V_O defect in amorphous In-Al oxide, In/Al = 2/1 by HISS (remark: a learned potential made the glass; not checked against measurements; leaves out sites that trap nothing; some of its traps are shallow in r2SCAN, and may ionise in a larger cell) -> standard deviation of the (+2/0) charge transition level over sites 0.45 eV, site-to-site standard deviation of the +2/0 thermodynamic transition level, allowing any energy-lowering hop in each charge state 0.24 eV, inter-site standard deviation of the ε(+2/0) transition level, same-site charge states 0.31 eV
V_O defect in amorphous In-Hf oxide, In/Hf = 5/1 by DFT-HSE06 (remark: a learned potential made the glass; not checked against measurements; the RPA puts such levels lower in energy; leaves out sites that trap nothing; some of its traps are shallow in r2SCAN, and may ionise in a larger cell) -> standard deviation of the (+2/0) charge transition level over sites 0.35 eV, site-to-site standard deviation of the +2/0 thermodynamic transition level, allowing any energy-lowering hop in each charge state 0.33 eV, inter-site standard deviation of the ε(+2/0) transition level, same-site charge states 0.39 eV
N on O's site in amorphous In-Ga-Zn oxide (In:Ga:Zn = 2:3:1) by DD-PBE0 (remark: a learned potential made the glass; not checked against measurements, and a related check on crystals missed) -> standard deviation of the (+1/-1) charge transition level over sites 0.29 eV
an O vacancy in amorphous In-W oxide (In:W = 5:1) by HSE06 (relaxed in HSE06) (remark: a learned potential made the glass; not checked against measurements; the RPA puts such levels lower in energy; single trapped electrons weren't searched, and may be lower in hybrids; leaves out sites that trap nothing; at some sites another trap is over 1 eV lower) -> standard deviation of the (+2/0) charge transition level over sites 0.49 eV, site-to-site standard deviation of the +2/0 thermodynamic transition level, allowing any energy-lowering hop in each charge state 0.47 eV, inter-site standard deviation of the ε(+2/0) transition level, same-site charge states 0.47 eV